Calculated properties

Task: estimate the rev-vdW-DF2 result for the reaction CH3OH* → CH2OH* + H* on Rh(211) precovered with 1.7 (Cp) per nm² (1.78 nm² cell) (remark: the search may have missed a lower arrangement of the layer).
Answer: r(C···H) of the scissile bond in the transition structure 1.43 angstrom, modulus of the imaginary harmonic frequency of the transition structure on a rigid slab 783 cm-1, net adsorbate charge at the transition state from Bader analysis -0.04 e and ZPE correction to E_a,fwd -0.17 eV

Q: What does HSE06 on r2SCAN geometries give for an O atom (bonded to 1 In and 3 Zn; 2.91 Å from the defect) (the lower in coupling of 2 such) at an O vacancy holding two H (charge 0; as two H on metals; the missing O was bonded to 4 Zn; nearest metals Zn at 1.7 Å, Zn at 2.0 Å, Zn at 2.5 Å, Zn at 3.1 Å and Zn at 3.4 Å) in non-crystalline In-Zn oxide of metal composition In:Zn = 1:3 (remark: such values missed their lab check; a learned potential made the glass; includes a lasting rearrangement of the glass)?
A: The electric quadrupole coupling constant C_Q of the O-17 nucleus is 1.18 MHz.

Task: estimate the HSE06 ΔSCF on r2SCAN+rVV10 geometries result for an Al atom (bonded to 3 H and N, and to O of the surface) of intact adsorbed AlH3(NEtMe2) on hydroxyl-terminated α-Al2O3(0001) at a bridging OH coverage of 15.3 nm⁻² (coverage 0.73 per nm²) (remark: its lab check passed, but had no case like this; its calibration, in a metal, may not carry over).
Answer: Al 2p3/2 BE (vs. E_vac of the adsorbate-free surface, one-point calibration to experiment) 77.31 eV

Q: What does HSE06 give for Be_Si–Ti_Si in 4H-silicon carbide (4H polytype, charge 0, spin 1, on the hexagonal site of Si and the quasi-cubic site of Si, about Cs symmetry, nucleus: Be with 4 C at 1.79 to 2.05 Å, part of the defect, 2.04 Å from the atom with the most spin)?
A: The isotropic hyperfine coupling constant for ⁹Be is 5.24 MHz, the axial hyperfine constant (A∥ − a_iso)/2 of the ⁹Be nucleus is 0.75 MHz, the C_Q(⁹Be) is -1.31 MHz, the EFG asymmetry parameter η is 0.48, the ∫(ρ↑ − ρ↓) dV over the atom's Voronoi cell is 0.115 electrons and the PAW-sphere s spin population of the atom is -0.006 electrons.

Q: What does HISS give for a vacancy of O next to a vacancy of O in monoclinic HfO2 [P21/c] (on the O site with 4 Hf neighbours at a mean 2.20 Å and the O site with 4 Hf neighbours at a mean 2.20 Å, net spin 1 μB at charge -1 and 0 μB at charge -2) (remark: the spin is unsure; this method missed its lab check)?
A: The E(-/2-) - E_VBM is 6.07 eV and the E_CBM - E(-/2-) is 0.51 eV.

Task: estimate the r2SCAN on r2SCAN+rVV10 geometries result for an O atom (in FeHO; bonded to H and Fe; accepting an H bond from O) of the adsorbed product of the step O-Fe(C5H5)* + H2O → O-Fe(OH)* + CpH (earlier: FeCp2 binds at O-H and loses Cp as CpH) on (101) face of alpha-cristobalite SiO2 carrying 4.9 hydroxyls per square nanometre as single silanols (coverage 0.61 per nm²) (remark: the product may have lower forms).
Answer: ground-state Bader charge of O -1.28 e, QTAIM charge of O in the presence of the core hole, including the hole's charge -0.76 e and Bader electron gain ΔN of the adsorbate in response to core ionization (overestimates the transferred charge) 0.24

Task: estimate the rev-vdW-DF2 result for Ru(tmm)(CO)3 adsorbed on Al/Ru-terminated RuAl(110) (tmm: trimethylenemethane) (remark: this method missed its lab check; a pose with a barely broken bond is lower; some starts fell apart, so it may be short-lived).
Answer: adsorption energy E_ads (negative = bound) -3.09 eV and formation energy taking Ru(s), CH4(g), H2O(g) and H2(g) as the reference states 7.18 eV

Q: What does r2SCAN+rVV10 give for a C atom (in C2H4; bonded to 2 H and C, and to 2 W of the surface) of the adsorbed product of the step Et* → CH2=CH2* + H* (earlier: Et is adsorbed alone) on bare W(110) surface (coverage 0.88 per nm²) (remark: the product may have lower forms)?
A: The minimum C–H bond length is 1.09 angstrom, the maximum C–H bond length is 1.13 angstrom, the C-C bond distance is 1.51 angstrom, the length of the shortest bond from carbon to surface tungsten is 2.17 angstrom, the distance from C to the farthest surface W atom bonded to it is 2.48 angstrom and the Δz above the uppermost heavy atom of the adsorbate-free surface is 1.9 angstrom.

Task: estimate the rev-vdW-DF2 result for a single V adatom on bare Ti-terminated TiN(111) (remark: the same calculation in r2SCAN+rVV10 missed its lab check on metal adatoms; the program warned about an electronic state).
Answer: ΔE_ads from the free atom (negative = exothermic) -4.486 eV

Q: What does r2SCAN+rVV10 give for a free-standing (101) film of 6 cation layers cut from tetragonal (P42/nmc) ZrO2 (indexed on a 3.6 × 3.6 × 5.2 Å cell, with 2 H2O taken up on each face, doped with 2 Gd for Zr and 1 O vacancy per 45 Å² cell, dopants in the outermost cation layer) (remark: not checked against measurements)?
A: The energy to dissolve cubic bixbyite Gd2O3 in the host and precipitate monoclinic ZrO2 is -0.719 eV per Gd.

Q: What does r²SCAN give for Co substituting for Al at the coincidence interface of NiAl(110) with Si-terminated 3C-SiC(111) (one solute atom per 1.16 nm², matched at 10:14 surface cells, rotated by 10.9°, SiC strained by 1.4% and -0.6%) (remark: not checked against measurements; an idealized interface, with no sites tried inside the SiC)?
A: The E_seg at the most stable segregation site, relative to a substitutional site in bulk NiAl (negative if bound) is -0.30 eV.

Q: What does HSE06 give for an adatom of Te on free-standing monolayer 2H-WSe2 (remark: such values missed their lab check)?
A: The E(0/-) - E_VBM is 2.15 eV, the E_CBM - E(0/-) is -0.07 eV and the vacuum-aligned ε(0/-1) is -3.33 eV.

Q: What does PBEsol ΔSCF on HSE06 geometries give for a Si atom (bonded to 2 O at 1.63 to 1.64 Å and 2 Si at 2.33 Å; bonded to the added O; 0.6 Å into the Si from the interface) at a Si dangling bond (backed by two Si and one O) with added OH (charge 0; 0.4 Å into the amorphous HfO2 from the interface) in a stack of HfO2 on Si(001) (remark: atoms' shifts narrowly missed their lab check; one small model of the interface; the frozen core made Si's shifts 12% too large in test molecules)?
A: The defect-induced shift in the Si 2p binding energy of the same atom is 0.39 eV, the contribution of initial-state effects to the silicon 2p XPS shift compared with the same atom without the defect is 0.28 eV and the Si 2p ΔBE, final-state part (with defect minus without, same atom) is 0.11 eV.

Q: What does r2SCAN ΔSCF give for an O atom (neighbours Ga at 1.84 Å (which has 4 O), Zn at 1.91 Å (4 O), Zn at 1.96 Å (4 O); 3.57 Å from the defect) at an O vacancy holding one H (charge -1; as H on metal; the missing O was bonded to 2 Ga and 1 Zn; nearest metals Ga at 1.7 Å, Zn at 1.9 Å, Ga at 2.5 Å, Zn at 3.2 Å and Ga at 3.3 Å) in a-In–Ga–Zn–O with cation ratio In:Ga:Zn = 1:3:6 (remark: not checked against measurements; a learned potential made the glass; it may ionize in a larger cell; metals trap two of the electrons, and in HSE06 such forms are almost never as stable as charge +1; without the cell's charged background, about 0.2 eV higher per unit of positive charge)?
A: The oxygen 1s core-level binding energy minus its mean value in the film without defects is -0.69 eV.

Q: What does RPBE on rescaled rev-vdW-DF2 geometries give for outward P diffusion at Al3Ti(110) (Al-terminated) (1.4 P atoms/nm², from its most stable site up to 2.15 Å deep to that on the surface) (remark: not checked against measurements; a host atom moved far off its site; metastable, as a structure with a displaced host atom lies over 1 eV lower; the saddle leads to a state with a displaced host atom; not the effective barrier, as the route passes a lower minimum that would trap the atom)?
A: The transition-state energy relative to the initial state, excluding zero-point energy is 0.20 eV.

Task: estimate the harmonic transition-state theory on optB88-vdW//rev-vdW-DF2 result for the splitting of surface-bound SiHCl3 into adsorbed SiHCl2 and one chlorine adatom on the silicon-terminated (110) face of Mo3Si precovered with 14.8 fluorine atoms per square nanometer (1.35 nm² cell) (remark: the same calculation in rev-vdW-DF2 missed its lab check on clean surfaces' barriers; the surface itself rearranges; the layer rearranges into a lower form than its reference; the layer has a lower arrangement that the search missed; the barrier may be too high, as the path starts above the reactants' lowest state; counts from the reactant's rearranged layer; the top may be too high, as its layer is in a higher form than the reactant's; may include a further rebuilding of the surface; a lower path may have been missed).
Answer: decadic logarithm of the forward rate coefficient in s⁻¹ at 200 °C -28.1, decadic logarithm of the forward rate coefficient in s⁻¹ at 300 °C -21.2 and decadic logarithm of the forward rate coefficient in s⁻¹ at 400 °C -16.4

Task: estimate the r2SCAN with a full core hole result for an O atom (neighbours Ga at 1.85 Å (which has 5 O), In at 2.05 Å (5 O), In at 2.12 Å (5 O); 2.39 Å from the defect) at an O vacancy (charge +2; the missing O was bonded to 3 In and 1 Ga; nearest metals In at 2.2 Å, Ga at 2.2 Å, In at 2.3 Å, In at 2.5 Å and In at 3.3 Å) in non-crystalline In-Ga oxide of metal composition In:Ga = 3:1 (1 eV broadening, energy scale calibrated to ZnO's measured peak) (remark: not checked against measurements; a learned potential made the glass; the structure isn't a minimum in HSE06).
Answer: oxygen K-edge photoabsorption cross section at peak 1 of 5 0.87 Mb, O K-edge XAS peak cross-section (peak 2 of 5) 0.68 Mb, O K-edge XAS peak height (absolute cross section, 3rd of 5 peaks) 0.60 Mb, absolute height of the 4th of 5 oxygen K-edge XAS peaks 0.58 Mb and absolute height of the 5th of 5 oxygen K-edge XAS peaks 0.56 Mb

Q: What does HSE06 on r2SCAN geometries give for an O atom (bonded to 3 In and 1 Ga at 1.88 to 2.44 Å) in non-crystalline In-Ga oxide of metal composition In:Ga = 1:5 (defect-free, quenched sample 7) (remark: such values missed their lab check; a learned potential made the glass)?
A: The electric quadrupole coupling constant C_Q of the O-17 nucleus is 3.24 MHz.

Task: estimate the r2SCAN with half a core hole result for an O atom (neighbours Ga at 1.85 Å (which has 4 O), Ga at 1.90 Å (5 O), In at 2.12 Å (6 O); 3.77 Å from the defect) at an O vacancy (charge +2; the missing O was bonded to 2 Ga and 1 Zn; nearest metals Zn at 2.0 Å, Ga at 2.4 Å, Ga at 3.0 Å, Zn at 3.5 Å and In at 3.6 Å) in amorphous In-Ga-Zn oxide (In:Ga:Zn = 1:4:1) (1 eV broadening, energy scale calibrated to ZnO's measured peak) (remark: not checked against measurements; a learned potential made the glass).
Answer: oxygen K-edge photoabsorption cross section at peak 1 of 3 1.04 Mb, O K-edge XAS peak cross-section (peak 2 of 3) 0.76 Mb and O K-edge XAS peak height (absolute cross section, 3rd of 3 peaks) 1.10 Mb

Q: What does LC-ωPBE-D3(BJ)/SMD//B3LYP-D4 give for the aqueous cleavage of the Si-C bond of SiF3-CH2NH2 (a cluster model of a low-k film, as made or after a plasma) by water (3 further explicit waters, in pure water, associative path) (remark: this method missed its lab check)?
A: The Gibbs energy change ΔG for forming the prereaction complex from the separated reactants at 25 °C is 19.7 kJ mol⁻¹, the ΔG_TS1 referenced to the separate reactants (Si–O bond making and H transfer, T = 25 °C) is 27.7 kJ mol⁻¹, the relative free energy ΔG of the adduct IM1 at 25 °C (separated reactants taken as zero) is -59.6 kJ mol⁻¹, the Gibbs free energy of TS2 (Si–O bond formation) relative to the separated reactants at 25 °C is -22.2 kJ mol⁻¹, the second-intermediate free energy referenced to the free reactants (adduct, 25 °C) is -23.4 kJ mol⁻¹ and the relative Gibbs free energy G_rel of TS3 versus separated reactants, Si-C bond breaking and H transfer, 25 °C is 78.1 kJ mol⁻¹.

Q: What does r²SCAN give for a Ga atom (with a share of the trapped electrons; neighbours O at 1.87, 1.90 and 1.91 Å; nearest metal Ga at 2.41 Å; 2.29 Å from the defect) at interstitial H (charge -1; as a hydroxyl; nearest metals Ga at 2.3 Å, Zn at 2.5 Å, Ga at 2.7 Å, Zn at 2.8 Å and Ga at 2.9 Å) in non-crystalline Ga-Zn oxide of metal composition Ga:Zn = 2:1 (remark: not checked against measurements; a learned potential made the glass; metals trap two of the electrons; without the cell's charged background, about 0.2 eV higher per unit of positive charge; with the core hole its sign may differ)?
A: The initial-state Ga 1s core-level shift (CLS) from the mean Ga binding energy in the defect-free film is -0.28 eV and the change in the atom's initial-state Ga 1s binding energy on introducing the defect is -0.23 eV.

Q: What does r²SCAN give for sulfur trapped by the nitrogen vacancy in TiAlN2 [I41/amd] (S next to 3 Al and 3 Ti and 2 N, including the vacancy's formation, S taken from S2 gas, removed N referred to the pure element) (remark: not checked against measurements)?
A: The dissolution energy neglecting zero-point vibrations is 3.35 eV and the heat of solution with zero-point correction is 3.41 eV.

Q: What does r2SCAN+rVV10 give for a SrZrO3-based perovskite alloy with 1 Y on the Zr sublattice and 1 F on the O sublattice per 8 formula units (lowest arrangement found, stress-free, space group P1, pseudocubic axes a ≤ b ≤ c) (remark: this method missed its lab check; the cell is polar, so this may be a frozen ferroelectric's response)?
A: The soft TO mode frequency for E ∥ a is 206 cm-1, the polar soft-mode frequency ω_SM along b is 216 cm-1, the soft-mode wavenumber along c is 211 cm-1, the relative contribution of the soft mode to the lattice dielectric constant along a is 0.21, the soft-mode fraction of the ionic dielectric tensor component ε_ion,bb is 0.18 and the soft-mode share of the c-axis lattice permittivity is 0.19.

Task: estimate the G0W0@ωB97X-D3(BJ)//ωB97X-D3(BJ) result for gaseous GeCl2(SMe2) (name: dichloro(dimethyl sulfide)germanium) (remark: not checked against measurements).
Answer: binding energy of occupied level 14, counted from the highest, with levels of like energy grouped 20.8 eV, binding energy of occupied level 15, counted from the highest, with levels of like energy grouped 23.7 eV, binding energy of occupied level 16, counted from the highest, with levels of like energy grouped 23.8 eV, binding energy of occupied level 17, counted from the highest, with levels of like energy grouped 24.3 eV and binding energy of occupied level 18, counted from the highest, with levels of like energy grouped 26.2 eV